DFT results

wurtzite GaN in P63mc, hexagonal, Pt at the Ga position, spin-3/2 defect with charge 0 in a roughly C_3v configuration; PBEsol on HSE06 geometries; total spin-up minus spin-down population of the Ga atoms: 0.17 electrons; total spin-up minus spin-down population of the N atoms: 1.43 electrons; total spin-up minus spin-down population of the Pt atoms: 1.40 electrons
InGaZnO4 in P2/m, vacancy of Ga, Ga and Zn ordered in rows, charge -2, spin 1/2, about Cs symmetry; r2SCAN on HSE06 geometries (remark: this charge is never the stable one; a lower, rearranged state exists; the state is in doubt); total spin-up minus spin-down population of the Ga atoms: -0.01 electrons; total spin-up minus spin-down population of the In atoms: 0.00 electrons; total spin-up minus spin-down population of the O atoms: 0.98 electrons; total spin-up minus spin-down population of the Zn atoms: 0.03 electrons